First-principles data

TaW4Ge2Si8 (space group I4/mmm), As_Ge, dopant: As, 12.5% by r2SCAN meta-GGA -> average DOS within approximately ±0.4 eV of the Fermi level 0.173 states/eV per atom
InGa4AsSb4 (space group R3m) by DFT (PBEsol) -> average DOS within approximately ±0.4 eV of the Fermi level 0.062 states/eV per atom
NaAg2Bi3ZrS8 (space group C2/m) by HSE06 hybrid DFT -> mean Ag–neighbor distance (6 nearest neighbors) 2.826 Å, mean Na–neighbor distance (6 nearest neighbors) 2.849 Å
Fe4Pd3Ni (space group I4/mmm) by HSE06 hybrid DFT -> computed E_g 0.00 eV